Simulation summary

| compound | symmetry | case | theory | remark | result |
|---|---|---|---|---|---|
| TaNb2C3 | Immm | -2% biaxial strain in the (001) plane | PET-OMAD-S (machine-learned potential) | without LO-TO splitting | highest zone-center phonon 643 cm⁻¹ |
| CsCdF2I | Pmmm | +1% biaxial strain in the (001) plane | PET-OMat-S (machine-learned potential) | - | volume 28.2 Å³ per atom |